Simulation summary

[DFT-r2SCAN] Co2 Si2 Zr1 [I4/mmm, tetragonal]: calculated bandgap energy = 0.0 eV
[DFT-PBEsol] Bi1 Hf3 In1 Mn1 Zr3 [P-6, hexagonal], SL with (m, n) = (1, 1): mean atomic volume = 21 A^3/atom
[DFT (LDA)] Co4 Cu1 Ta1 [F-43m, cubic]: net spin moment = 0.4 μ_B/atom
[DFT-PBEsol] MoWPt4Pd4 [P21/m], 2 + 2 superlattice: formation energy = -0.2 eV per atom
[PBEsol+D3(BJ)] CdO [Fm-3m]: calculated bandgap energy = 0.0 eV [measured: band gap = 0.84 eV (rocksalt, 300 K, indirect)]
[r2SCAN+rVV10] wurtzite GaP: orientationally averaged effective hole mass (harmonic average) = 0.285 mₑ [measured: GaP (zincblende, F-43m): hole mass = 0.5 m_e (300 K)]
[r2SCAN+rVV10] Co1 Hf2 Sb1 [P21/m, monoclinic]: mean atomic volume = 19 A^3/atom
[DFT-r2SCAN] CdTi2C [R-3m]: lattice parameter along the a axis = 3.092 Å, lattice parameter c = 21.62 Å, ρ_calc = 6.127 g/cm3, nearest-neighbor distance averaged over all atoms = 2.347 Å, avg. distance from C to its 6 NNs = 2.112 Å